According to r²SCAN, Ba2TaO3N [Cmcm, #63] has a mean atomic volume of 16.3 Å^3/atom.
At the r²SCAN level, RbCaAs [P6_3/mmc, #194] shows a formation energy from the elements of -0.83 eV/atom.
At the r²SCAN level, TiVN2 [P4/mmm] shows a mean atomic volume of 9.3 Å^3/atom.
According to r²SCAN, YCr2Si2 [I4/mmm, #139] has a magnetic moment per atom of 0.00 Bohr magnetons per atom.
According to G0W0 from r2SCAN, before the exciton, BaSrH3Cl [P3m1, #156] has a one-shot GW bandgap before subtracting the exciton binding energy of 3.99 eV.
According to r²SCAN, NaCrTe2 [Fd-3m] has a computed band gap Eg of 0.28 eV.
At the r²SCAN level, FeCl3 [Cm, #8] shows a magnetic moment per atom of 0.00 Bohr magnetons per atom.
At the r²SCAN level, LiAc2Si2O7 [P-42_1m, #113] shows a mean atomic volume of 14.4 Å^3/atom.
At the r²SCAN level, Mn2CoGe [Imm2] shows a formation energy from the elements of -0.14 eV/atom.
At the r²SCAN level, Na2NiSe2 [C2/m, #12] shows a site magnetic moment (max.) of 1.23 μB, a saturation magnetic polarisation Js of 0.00 T and an energy gain of the FM state over the most stable alternative spin configuration of -49 meV per magnetic atom.
At the r²SCAN level, Sr2CuTaO6 [I4/m, #87] shows a volumetric mass density of 7.02 g/cm³, an energy above the lowest-energy combination of other phases of 26 meV atom⁻¹ and a cohesive energy Ec of 5.89 eV/atom.
At the GW (G0W0 from r2SCAN) level, Rb2Ni3Se4 [Fmmm, #69] shows a computed band gap Eg of 1.26 eV.
At the r²SCAN level, U2Mo [P6/mmm, #191] shows a mean atomic volume of 18.1 Å^3/atom.
At the r²SCAN level, AgMoO2F4 [P-1] shows a magnetic moment per atom of 0.00 Bohr magnetons per atom.
At the r2SCAN+U level, BaCl2 [Fm-3m] shows a formation energy from the elements of -2.47 eV/atom. As measured, BaCl2 (Pnma) has a formation enthalpy of -860.1 kJ/mol (298.15 K).
At the r²SCAN level, K2Ti2Sb2O [I4/mmm, #139] shows a formation energy from the elements of -1.23 eV/atom.